formula  system  theory  remark  result
NiAl(110) surface carrying 4.3 Cl atoms per nm² on its terrace  etch step *NiCl + *Cl → NiCl2(g) (the Ni is an adatom, and takes Cl from the terrace), periodic surface cell, 0.92 nm² in area  transition-state theory on r²SCAN+rVV10  not checked against measurements; the products lie above the transition state  common logarithm of k in s⁻¹ from the starting state of the path, 25 °C 9.8; common logarithm of k in s⁻¹ from the starting state of the path, 250 °C 10.8; common logarithm of k in s⁻¹ from the starting state of the path, 600 °C 11.3
a-InGaZnO4  O atom (bonded to 2 In and 1 Zn; 2.80 Å from the defect) at interstitial H (charge -1; as H on metal; nearest metals Zn at 1.6 Å, Zn at 1.8 Å, Ga at 2.6 Å, Zn at 2.7 Å and In at 3.2 Å)  LAK on r²SCAN geometries  such values missed their lab check; a learned potential made the glass; usually not the lowest form at this charge  ¹⁷O quadrupole coupling C_Q (eQV_zz/h) 3.77 MHz